With MVS, we obtain for Ca4S3 in R-3m a density of electronic states g(E) within roughly 0.2 eV on either side of the Fermi level of 0.125 states/eV per atom.
Calculations on YSn2 in I41/amd with DFT (PBEsol) yield a density of electronic states g(E) within roughly 0.2 eV on either side of the Fermi level of 0.475 states/eV per atom.
With r2SCAN meta-GGA, we obtain for SrAgAl3Ga3 in P4mm (under biaxial strain of -1% in the (100) plane) (remark: doubtful) a density of electronic states g(E) within roughly 0.2 eV on either side of the Fermi level of 0.225 states/eV per atom.
Calculations on Cd4SnSe5 in I4/mmm with DFT (PBEsol) yield a density of electronic states g(E) within roughly 0.2 eV on either side of the Fermi level of 0.174 states/eV per atom.